compound	space group	theory	theoretical band gap E_g [eV]
α-NaFeO2-type SrHfN2	R-3m	r2SCANh	1.2
orthorhombic K2PdAs2	#63	r2SCAN+rVV10	0.8